Computed values

When a Si atom (bonded to 1 F at 1.57 Å and 3 O at 1.60 Å; bonded to the added F; 3.7 Å into the amorphous SiO2 from the interface) at an O dangling bond (backed by one Si) with F in place of the O (charge 0; 3.9 Å into the amorphous SiO2 from the interface) in a stack of SiO2 film on the Si(001) substrate is calculated with HSE06 (remark: one small model of the interface), the intrinsic-atomic-orbital (IAO) charge of Si (ground state) is 1.92 e.